When L12 TiPd₃ is calculated with SevenNet-l3i5 (machine-learned potential), the minimum optical phonon frequency ω_min at the Γ point (imaginary modes negative) is 48.82 cm-1.

When AgZn2Ga (R3m) is calculated with r2SCAN, the volume is 15.8 Å³ per atom.

We ran HISS on orthorhombic F6 N1 O2 P1 (Cmmm) (at 1 GPa) and found that its computed band gap is 6.58 eV.

When CaLaPdCu (F-43m) is calculated with HSE06, the minimum optical phonon frequency ω_min at the Γ point (imaginary modes negative) is 55.22 cm-1.

When triclinic Al1 Cd1 Lu1 Se3 Te1 (P1) is calculated with r2SCAN, the crystal density is 5.271 g/cm³, the average nearest-neighbor distance is 2.509 Å, the unit-cell edge length a is 5.879 Å, the b is 5.924 Å, the lattice parameter c is 7.373 Å and the average distance from the Lu site to its 4 nearest neighbors is 2.731 Å.

We ran SevenNet-0 (machine-learned potential) on NaPbCl3 (Pm) and found that its ΔH_f is -1.48 eV/atom.

When trigonal Al3 Ni1 Ru2 (P-3m1) (at 7.5 GPa) is calculated with PBEsol (remark: without LO-TO splitting), the maximum zone-center phonon frequency (no LO-TO splitting) is 385 cm-1.

We ran optB88-vdW on CuCN (P6mm) (on the lattice of AuCN) and found that its minimum optical phonon frequency ω_min at the Γ point (imaginary modes negative) is 225.6 cm-1.

When VPtGe (P21/m) (+4.5% biaxial strain in the (100) plane, other dimensions held) is calculated with r2SCAN, the average nearest-neighbor distance is 2.646 Å, the minimum distance from V to its nearest neighbors is 2.672 Å and the maximum first-shell bond length around vanadium is 3.077 Å.

When MgHg4Se2Te3 (I-4m2) is calculated with MS-B86bl, the volume is 32.5 Å³ per atom.

We ran HSE06 on tetragonal Sb2 Sn1 Y1 (P4/mmm) (remark: doubtful: it includes the strain energy of another functional's geometry) and found that its alloy formation enthalpy from the Fm-3m parent compounds SnSb and YSb is 110.1 meV/atom.

We ran PBEsol on tetragonal Fe1 Mn3 Ni2 (P4/mmm) (remark: doubtful: it relaxed to a cell whose proportions differ from the given one's by over 8%) and found that its ΔH_f is 0.09 eV/atom.

We ran PBEsol on tetragonal Al2 As2 In1 P1 (I-4m2) (uniaxial strain ε = -2% along [110]) (remark: without LO-TO splitting) and found that its maximum zone-center phonon frequency (no LO-TO splitting) is 401 cm-1.

When hexagonal Pt1 Zn3 (P-6m2) is calculated with PBEsol, the bulk modulus is 128 GPa.

When PtIrCu2 (Fm-3m) (on the lattice of PtAgCu2) is calculated with WC, the magnetization M is 0.00 Bohr magnetons per atom.

When Zr2Al (I4/mcm) is calculated with HISS (remark: without LO-TO splitting), the maximum zone-center phonon frequency (no LO-TO splitting) is 376 cm-1.

We ran r2SCAN on tetragonal Eu1 F1 Li1 S1 (P4/nmm) (remark: without LO-TO splitting) and found that its maximum zone-center phonon frequency (no LO-TO splitting) is 465 cm-1.

When orthorhombic Ag2 Ba2 S4 Sc2 Se1 Te1 (Amm2) is calculated with r2SCAN, the average distance between Te and its 4 nearest neighbours is 2.856 Å.

When L12 AuCu3 (Pm-3m) is calculated with RPA@PBEsol (remark: doubtful: it includes the strain energy of another functional's geometry), the ΔH_f is -0.07 eV/atom. Measurements on it find a formation enthalpy of -26.8 kJ/mol (L12).

We ran PET-OMat-S (machine-learned potential) on rhombohedral C2 N2 V1 W3 (R-3m) and found that its bulk modulus is 310 GPa.

We ran SG4 on Zr2RuRh (Fm-3m) and found that its ΔH_f is -0.67 eV/atom.

We ran PBEsol on trigonal N1 Ta1 V1 (P31m) and found that its bulk modulus is 291 GPa.

We ran PBEsol on rhombohedral O2 Sr1 V1 (R-3m) (lattice fixed to that of CaVO₂) and found that its magnetization M is 0.60 Bohr magnetons per atom.

We ran PET-OMAD-S (machine-learned potential) on tetragonal Au1 In1 Y2 (P4/mmm) (remark: without LO-TO splitting) and found that its maximum zone-center phonon frequency (no LO-TO splitting) is 153 cm-1.